DFT results

We ran DFT-HSE06 on HfMoS6Ti (space group R3) and found that its computed band gap E_g is 0.00 eV.
When Cs2H2Te (space group C2/c) (+2% (010) biaxial strain, out-of-plane dimension fixed) is calculated with DFT-r2SCAN, the computed band gap E_g is 3.07 eV.
We ran r2SCAN+rVV10 on CrCu2I6 (space group R3) and found that its computed band gap E_g is 0.00 eV.
When Ga3B3P2Sb4 (space group Cm) is calculated with WC (remark: doubtful: the gap is so narrow that the bands may be crossed or inverted), the computed band gap E_g is 0.13 eV.
We ran DFT-r2SCAN on SrSn2Se3 (space group Immm) (+2.4% uniaxial strain along [010]) and found that its computed band gap E_g is 0.77 eV.
When C6Al2Cl10N2S4 (space group P-1) (at 1.5 GPa) is calculated with HSE06+D3, the computed band gap E_g is 1.52 eV.
We ran DFT-r2SCAN on CdMgO6Sn4 (space group Pm) ((001) in-plane biaxial strain of -2%) and found that its computed band gap E_g is 0.00 eV.
When AlCCoNi2 (space group P4/mmm) is calculated with DFT-PBEsol, the computed band gap E_g is 0.00 eV.